Calculated properties

Nb3Cr (P4/mmm, tetragonal)
functional: SevenNet-l3i5 (machine-learned potential)
E_form: 0.1 eV per atom

C49 titanium disilicide (Cmcm, orthorhombic), (100) biaxial strain, ε = +1%
functional: SevenNet-0 (machine-learned potential)
E(ε) − E(0): 1.362 meV per atom
mean in-plane normal stress in the tension-positive convention: 1.471 GPa